Simulation summary

* beta-trisilicon tetranitride, vacancy on the silicon sublattice, charge -1, spin 1/2, about C1 symmetry, nucleus: N with 1 N at 1.50 Å and 2 Si at 1.73 to 1.77 Å, part of the defect, 4.01 Å from the atom with the most spin: PBEsol on HSE06 geometries ¹⁴N Fermi contact hyperfine constant -0.09 MHz, b(¹⁴N) in A∥ = a + 2b 0.07 MHz, ¹⁴N NQCC 6.61 MHz, spin density integrated over the atom's Voronoi cell 0.000 electrons